First-principles data

monoclinic ZrO2 (P21/c), Si on Zr's site, charge +1, spin 1/2, about C1 symmetry, nucleus: Zr with 7 O at 2.04 to 2.30 Å, 3.51 Å from the atom with the most spin | PBEsol on HSE06 geometries | C_Q(⁹¹Zr) -25.1 MHz | atomic spin population (Voronoi partitioning) -0.001 electrons